First-principles data

Q: What does r2SCAN-D4//ωB97X-D3(BJ) give for gaseous CrBr3⁺ (triplet, cation of: chromium tribromide) (remark: a ground state's spin is unsure)?
A: The electronic energy of the S = 2 state relative to the S = 1 state is 0.73 eV.